First-principles data

formula; symmetry; system; functional; remark; result; observed
Ag2CrSe2F; No. 59; ferromagnetic; mBEEF; -; calculated E_g 0.00 eV; -
GaAl3P2Sb2; No. 38; ε_[001] = -3%, uniaxial; PET-MAD-S 1.6 (machine-learned potential); -; average volume per atom 24.4 Å^3/atom; -
La2FeRhGe4; Amm2; -0.75% biaxial strain in the (010) plane; MACE-MPA-0 (machine-learned potential); -; "strain energy per atom 1.210 meV/atom; average in-plane normal stress (+ tensile, − compressive) -1.279 GPa"; -
GeSb4S7; No. 164; -; HSE06; -; calculated E_g 0.78 eV; -
K2Te5; No. 12; -; HSE06; -; "ρ 4.449 g/cm³; mean distance to the closest neighbouring atom 3.046 angstrom; length of lattice vector a 11.29 angstrom; length of lattice vector b 9.119 angstrom; c lattice constant 5.771 angstrom; cell angle beta (conventional cell) 115.8 degrees"; -
Ga2AlF6; C2/m; -; HSE06; doubtful: it includes the strain energy of another functional's geometry; formation energy -2.69 eV atom⁻¹; -
ZnBi2; No. 164; +1.8% shear, axes [1-100] and [0001]; PBEsol; -; calculated E_g 0.00 eV; -
TaCo2; No. 227; uniaxial strain ∥ [111]: -4.5%, transverse dimensions constant; PBEsol; -; "mean distance to the closest neighbouring atom 2.402 angstrom; shortest Co–neighbor distance in the first coordination shell 2.279 angstrom; distance from cobalt to the furthest atom in its first coordination sphere 2.349 angstrom"; -
Cd3ZnTe2Se2; Pm; P1 order with 58% unlike pairs; r²SCAN; doubtful: it includes the strain energy of another functional's geometry; energy relative to the C2 ordering 6.605 meV/atom; -
Ga2Te3; No. 42; -; r²SCAN+D3(BJ); -; formation energy -0.20 eV atom⁻¹; Ga2Te3 (α, F-43m): formation enthalpy = -239 kJ/mol
CaPtPd2; No. 123; -; r²SCAN; -; "density of states within about 0.2 eV of the Fermi energy 0.767 states/eV per atom; average electron speed at the Fermi level 3.645 10⁵ m/s; G_VRH 46.12 GPa; Hill Young's modulus E_H 123.4 GPa; second-order elastic constant C11 167.8 GPa; second-order elastic constant C12 104.4 GPa"; -
Ti6IrCo; No. 139; +2.25% shear, axes [110] and [001]; MACE-MPA-0 (machine-learned potential); -; "strain energy per atom 1.824 meV/atom; shear stress component 1.667 GPa"; -